DFT results

| Compound | Space group | Case | Functional | Remark | Result |
|---|---|---|---|---|---|
| rhombohedral In2CS(11-20) surface | No. 160 | d_slab = 7.7 Å | DFT (r2SCAN) | - | electron affinity 4.26 eV |
| ScGe2SbSe5 | - | sheet | WC | doubtful | electron affinity 4.07 eV |
| cotunnite-type lead(II) fluoride(001) surface | - | d_slab = 7.6 Å | DFT (LDA) | - | ionization potential 6.54 eV |
| orthorhombic ZnSiN2 | Pna21 | (100) surface, 10.5 Å film | AM05 | doubtful: it includes the strain energy of another functional's geometry | surface energy 2.20 J/m2 |
| rock-salt lutetium monosulfide(110) surface | - | d_slab = 11.3 Å | MACE-MPA-0 (machine-learned potential) | - | surface energy 0.86 J/m2 |
| cubic La3Ce | No. 221 | - | DFT-PBEsol | - | volume 30.9 Å³/atom |
| Al2Ir | P4/mmm | neutral Ir-on-Al antisite, 24-atom cell | DFT-PBE | - | mean outward shift of the defect site's first shell of neighbours -0.046 Å; largest shift of a host atom 0.271 Å |
| cubic MgZn3O4 | No. 221 | - | DFT-PBEsol | - | mean electronic relative permittivity 4.847; long-wavelength refractive index (mean over directions) 2.202; birefringence (extraordinary less ordinary index) 0.000 |
| monoclinic Al4Ga2PAs2Sb3 | No. 6 | - | DFT (LDA) | - | hole mass (harmonic mean over directions) 0.269 m_e; energy of mixing from Ga6PAs2Sb3 and Al6PAs2Sb3 in the Pm structure 8.172 meV/atom |
| orthorhombic Ta2S5(010) surface | No. 59 | d_slab = 7.5 Å | DFT-PBEsol | - | electron affinity 5.35 eV |
| orthorhombic Zr2CN | No. 47 | S_N, +3% biaxial strain in the (100) plane (cubic {110}), 1 in 8 substituted | DFT-PBE | doubtful: it includes the strain energy of another functional's geometry | substitution energy 1.29 eV |
| monoclinic sodium antimonite(110) surface | No. 15 | d_slab = 9.2 Å | SCAN | - | ionization potential 4.21 eV |
| Nb2Sn2S5ClSe2 | Cm | close pair | PBE+D3(BJ) | - | shortest distance between the two Cl atoms 3.307 Å |
| rhombohedral LiCo3Fe3Si2Ge2 | No. 160 | - | rSCAN | - | magnetic moment 0.67 μB/atom |
| In4Sb3As | P-43m | Pb substituting for In, 1 in 16 | PBEsol+D3 | doubtful | net spin moment of the cell 0.212 μB; largest spin moment on one atom 0.040 μB |
| AlB2-type YB2 | P6/mmm | neutral B interstitial, under -1% of biaxial strain in the (0001) plane, 36-atom cell, Y-rich | DFT (r2SCAN) | doubtful: it includes the strain energy of another functional's geometry | formation energy 3.29 eV |